{"formula": "CsNaMnCl6", "sg": "P312, trigonal", "xc": "r2SCAN+U+rVV10", "Mn–Cl nearest-neighbor distance [Å]": 2.29, "Na–Cl nearest-neighbor distance [Å]": 2.73, "Cs–Cl nearest-neighbor distance [Å]": 3.41}
{"formula": "Nb4V3Rh", "sg": "P4/mmm, tetragonal", "xc": "r2SCAN meta-GGA", "Nb–V nearest-neighbor distance [Å]": 2.72, "Nb–Rh nearest-neighbor distance [Å]": 2.75}
{"formula": "WFe6Al5", "sg": "Cmmm, orthorhombic", "xc": "r2SCAN meta-GGA", "Fe–Al nearest-neighbor distance [Å]": 2.47, "W–Fe nearest-neighbor distance [Å]": 2.51}
{"formula": "K3AgCd2F9", "sg": "P-3m1, trigonal", "xc": "r2SCAN meta-GGA", "Cd–F nearest-neighbor distance [Å]": 2.18, "Ag–F nearest-neighbor distance [Å]": 2.19, "K–F nearest-neighbor distance [Å]": 2.98}
{"formula": "Ni2RhTe2", "sg": "P2_1/m, monoclinic", "xc": "r2SCAN meta-GGA", "Ni–Te nearest-neighbor distance [Å]": 2.50, "Rh–Te nearest-neighbor distance [Å]": 2.57}
{"formula": "Ba2MgAg6Ga", "sg": "R-3m, rhombohedral", "xc": "r2SCAN meta-GGA", "Ag–Ga nearest-neighbor distance [Å]": 2.56, "Mg–Ag nearest-neighbor distance [Å]": 2.74, "Ba–Ag nearest-neighbor distance [Å]": 3.49}
{"formula": "Hf2Rh2BiSb", "sg": "Pm", "xc": "r2SCAN meta-GGA", "Hf–Rh nearest-neighbor distance [Å]": 2.67, "Rh–Sb nearest-neighbor distance [Å]": 2.70, "Rh–Bi nearest-neighbor distance [Å]": 2.74}
{"formula": "TlFe2S2", "sg": "Cmcm, orthorhombic", "xc": "r2SCAN meta-GGA", "Fe–S nearest-neighbor distance [Å]": 2.34, "Tl–S nearest-neighbor distance [Å]": 3.24}
{"formula": "TlCaSeCl", "sg": "R3m, rhombohedral", "xc": "r2SCAN+rVV10", "Ca–Cl nearest-neighbor distance [Å]": 2.81, "Ca–Se nearest-neighbor distance [Å]": 2.90, "Tl–Se nearest-neighbor distance [Å]": 3.06}
{"formula": "La3BeTiS7", "sg": "P6_3, hexagonal", "xc": "r2SCAN meta-GGA", "Be–S nearest-neighbor distance [Å]": 2.08, "Ti–S nearest-neighbor distance [Å]": 2.49, "La–S nearest-neighbor distance [Å]": 2.79}
{"formula": "CrV3S6", "sg": "P6_322, hexagonal", "xc": "r2SCAN meta-GGA", "V–S nearest-neighbor distance [Å]": 2.37, "Cr–S nearest-neighbor distance [Å]": 2.39}
{"formula": "FeNi2RhN", "sg": "P4/mmm", "xc": "r2SCAN meta-GGA", "Ni–N nearest-neighbor distance [Å]": 1.87, "Fe–N nearest-neighbor distance [Å]": 1.93, "Fe–Rh nearest-neighbor distance [Å]": 2.65}
{"formula": "Pb2CuUS5", "sg": "Cmc2_1, orthorhombic", "xc": "r2SCAN meta-GGA", "Cu–S nearest-neighbor distance [Å]": 2.28, "U–S nearest-neighbor distance [Å]": 2.59, "Pb–S nearest-neighbor distance [Å]": 2.83}
{"formula": "Sr2AgGe", "sg": "P2_1/m, monoclinic", "xc": "r2SCAN meta-GGA", "Ag–Ge nearest-neighbor distance [Å]": 2.77, "Sr–Ag nearest-neighbor distance [Å]": 3.18}
{"formula": "Ta4Cr2C3P3", "sg": "C2/c, monoclinic", "xc": "r2SCAN meta-GGA", "Cr–C nearest-neighbor distance [Å]": 2.17, "Ta–C nearest-neighbor distance [Å]": 2.17, "Cr–P nearest-neighbor distance [Å]": 2.41}
{"formula": "KBeVSe3", "sg": "Cmcm, orthorhombic", "xc": "r2SCAN meta-GGA", "Be–Se nearest-neighbor distance [Å]": 2.23, "V–Se nearest-neighbor distance [Å]": 2.58, "K–Se nearest-neighbor distance [Å]": 3.29}
{"formula": "Li2NbCl6", "sg": "Pnnm, orthorhombic", "xc": "r2SCAN meta-GGA", "Nb–Cl nearest-neighbor distance [Å]": 2.42, "Li–Cl nearest-neighbor distance [Å]": 2.56}
{"formula": "Sr8CuZn2", "sg": "P-1, triclinic", "xc": "r2SCAN meta-GGA", "Sr–Cu nearest-neighbor distance [Å]": 3.04, "Sr–Zn nearest-neighbor distance [Å]": 3.20}
{"formula": "CaGeTe2", "sg": "Pm, monoclinic", "xc": "r2SCAN+rVV10", "Ge–Te nearest-neighbor distance [Å]": 2.79, "Ca–Te nearest-neighbor distance [Å]": 3.11}
{"formula": "C28H20Fe2N4O20Sr", "sg": "P-1, triclinic", "xc": "r2SCAN+rVV10", "O–H nearest-neighbor distance [Å]": 0.97, "C–H nearest-neighbor distance [Å]": 1.08, "C–O nearest-neighbor distance [Å]": 1.23, "C–N nearest-neighbor distance [Å]": 1.33, "NN C–C separation [Å]": 1.38, "Fe–O nearest-neighbor distance [Å]": 1.95}
{"formula": "Cs2LiPuF6", "sg": "Fm-3m, cubic", "xc": "r2SCAN meta-GGA", "Li–F nearest-neighbor distance [Å]": 2.17, "Pu–F nearest-neighbor distance [Å]": 2.29, "Cs–F nearest-neighbor distance [Å]": 3.15}
{"formula": "LaAg2Al", "sg": "P6_3/mmc, hexagonal", "xc": "r2SCAN meta-GGA", "Ag–Al nearest-neighbor distance [Å]": 2.73, "La–Ag nearest-neighbor distance [Å]": 3.20}
{"formula": "ordered Hf0.5Ti1.5Zn", "sg": "P4/mmm, tetragonal", "xc": "r2SCAN meta-GGA", "Ti–Zn nearest-neighbor distance [Å]": 2.75, "Hf–Ti nearest-neighbor distance [Å]": 3.00}
{"formula": "AgP15", "sg": "P-1, triclinic", "xc": "r2SCAN+rVV10", "NN P–P separation [Å]": 2.17, "Ag–P nearest-neighbor distance [Å]": 2.50}